r2SCAN+rVV10 shifted to the HSE06 gap gives TlAuPSe2S (No. 12) a RI (long-wavelength limit) of 2.78, an ε_inf of 7.75, a real part of the complex refractive index at 589 nm of 3.09, a long-wavelength refractive-index anisotropy of 0.029, a birefringence at 589 nm of 0.122 and a lowest photon energy with direct absorption coefficient α_dir ≥ 1 μm⁻¹ of 2.31 eV.